Calculated properties

InGa2P3 [#3] by HSE06 → computed largest energy gap near the Fermi level 2.028 eV, computed energy gap between occupied and unoccupied states 2.028 eV
Pd3B [Pnma] by PBEsol → density of electronic states g(E) within roughly 0.4 eV on either side of the Fermi level 0.392 states/eV per atom
Mg2Cd3ZnTe6 [Cm], neutral Mg vacancy (site 2 of 2), 36-atom cell by PBEsol → computed largest energy gap near the Fermi level 1.153 eV, computed energy gap between occupied and unoccupied states 0.000 eV
Cu2Sb-type manganese aluminum germanide [#129], Ti_Mn defect, sublattice concentration 1/8 by PBEsol+DMFT → largest lasting magnetic moment of any d shell in the paramagnetic regime 2.255 μB, highest instantaneous on-site magnetic moment of the d electrons 2.771 μB
NaIrS2 [P-3m1], (11-20) surface, 5.4 Å film by HISS (remark: doubtful: it includes the strain energy of another functional's geometry) → surface energy 1.44 J/m²
Ta5Co [#65] by EAM (force field) → lowest zone-center optical phonon frequency (negative if imaginary) 36.57 cm^-1
D019 WIr3, Rh_W defect, sublattice concentration 1/6 by MS-PBEl (remark: doubtful: it includes the strain energy of another functional's geometry) → substitutional energy 1.90 eV
MnPd9Ag2 [P4/mmm], Cu substituting for Pd (site 1 of 4), 1 in 18 by PBEsol → substitutional energy 0.01 eV
ZrCuGe [Pnma], (001) surface, 14.6 Å film by r2SCAN → density of electronic states g(E) within roughly 0.2 eV on either side of the Fermi level 0.560 states/eV per atom
Zr5CoPb3 [#193], Pt_Co defect, sublattice concentration 1/4 by r2SCAN → density of electronic states g(E) within roughly 0.4 eV on either side of the Fermi level 0.826 states/eV per atom
TaIr [#51], In_Ta defect (site 1 of 2), sublattice concentration 1/12 by PBEsol → substitutional energy 1.43 eV
ScZr3O [R-3m] by HSE06 → density of electronic states g(E) within roughly 0.4 eV on either side of the Fermi level 0.721 states/eV per atom
(100)-oriented YRh2Ga2 surface [#129], 8.4 Å thick by r2SCAN → density of electronic states g(E) within roughly 0.2 eV on either side of the Fermi level 0.457 states/eV per atom
PtIn4Ga [P4/mmm] by r2SCAN → lattice parameter a 4.592 angstrom, c 6.568 angstrom, crystal density 8.682 g/cm³, average nearest-neighbor distance ⟨dNN⟩ 2.798 angstrom, mean bond length at the In site for 10-fold coordination 3.085 angstrom
Bi4Si3O12 [I-43d], Co substituting for Bi, 1 in 8 by r2SCAN+rVV10 → total spin magnetic moment of the cell 4 μB, largest local magnetic moment (spin contribution) 2.922 μB
MgSn3O4 [#12] by MACE-MPA-0+D3(BJ) (machine-learned potential) → formation energy from the elements -1.71 eV per atom
LiCaCoH6, film, in (110) orientation,, approximately 9 Å thick, with Cl on the outermost H sites by PBEsol → thickness excluding van der Waals radii 10.87 angstrom, dNN between a substituted site and the rest of the film 2.313 angstrom
CaZn4Si3 [#123], Zn_Si^{×} defect (5-fold site), supercell of 32 atoms by r2SCAN → density of electronic states g(E) within roughly 0.4 eV on either side of the Fermi level 0.207 states/eV per atom
Sr2Pt2In [C2/c], (100) surface, 5.0 Å film by HSE06 → vacuum work function 2.63 eV
(001)-oriented Pt2Cu3 surface [#84], 7.6 Å thick by HSE06 → vacuum work function 5.15 eV
La2RhPt3Si4 [P-4m2] by HSE06 → bulk modulus B0 159 GPa
Hf2TaSi2, film, in (100) orientation,, thickness ≈ 14 Å, indices referred to the ordered cell, Nb substituted for the outermost Hf by PBEsol → average nearest-neighbor distance ⟨dNN⟩ 2.555 angstrom, thickness excluding van der Waals radii 12.09 angstrom, dNN between a substituted site and the rest of the film 2.572 angstrom
Heusler LiRhGa2, Ir_Rh defect, sublattice concentration 1/8 by PET-OMat-S (machine-learned potential) → substitutional energy 0.16 eV
(010)-oriented La2FeCoCGe2 surface [#8], 4.0 Å thick by PBEsol → surface energy 1.67 J/m²